Simulation summary

We ran PBE on Cu3Au-type Pt₃Zn (remark: doubtful) and found that its mean magnitude of the group velocity on the Fermi surface is 3.819 10⁵ m/s. We ran PBEsol on Sr2TiNbO6 (I4/m) and found that its atomic volume is 12.4 A^3/atom. When ordered Ga₀.₅Al₀.₅P₀.₇₅As₀.₂₅ (Pm) (+3.6% (100) biaxial strain, out-of-plane dimension fixed) is calculated with PBE+D3(BJ), the directionally averaged hole effective mass (harmonic mean) is 0.230 m_e, the strain energy per atom is 32.50 meV atom⁻¹ and the average in-plane stress (tensile positive) is 6.345 GPa. We ran r²SCAN on Na3LiFe4Se8 (P1) and found that its largest local magnetic moment (spin contribution) is 3.481 μB. We ran GW (G0W0 from PBE) on wurtzite BP (P63mc) (+0.5% biaxial strain in the (0001) plane) and found that its theoretical bandgap is 1.75 eV. As measured, unstrained BP (phase not stated) has a band gap of 2.1 eV (indirect, approximate). We ran PBE+D3(BJ) on 1T-HfSe₂ (under uniaxial strain of +0.8% in the [112̄0] direction) and found that its static dielectric constant is 42.5. In the lab, unstrained HfSe2 (CdI2 type, P-3m1) shows a static permittivity of 38.2 (in the basal plane, 298 K, from oscillator fit to reflectance, infrared reflectance). When Br12 Pt1 Rb4 Ti1 (P3̄m1) is calculated with PBEsol (remark: doubtful), the directionally averaged hole effective mass (harmonic mean) is 1.251 m_e. We ran PBE0@PBE on ferroelectric NaNO₂ ((100)-plane biaxial strain: -3.6%) and found that its theoretical bandgap is 5.22 eV. When unstrained NaNO2 (Imm2) is measured, the optical gap is 3.14 eV (293 K). When EuCa9Zn5As10 (Cm) is calculated with PBE+U, the atomic volume is 24.0 A^3/atom. We ran PET-OMat-S (machine-learned potential) on ordered InP₀.₅Sb₀.₅ (R3̄m) and found that its formation enthalpy is 0.02 eV per atom. When thortveitite-type In2Ge2O7 (C2/m) (at 6 GPa) is calculated with PBE, the electron effective mass is 0.24 m_e. When Ba2 O9 Sr1 Ti3 (Pmm2) (under uniaxial strain of +1% in the [100] direction) is calculated with SevenNet-l3i5+D3(BJ) (machine-learned potential), the atomic volume is 12.8 A^3/atom.